compound, space group, theory, maximum local spin moment [Bohr magnetons]
rubidium potassium iron oxide (Rb2KFeO3), No. 12, r2SCAN meta-GGA, 3.890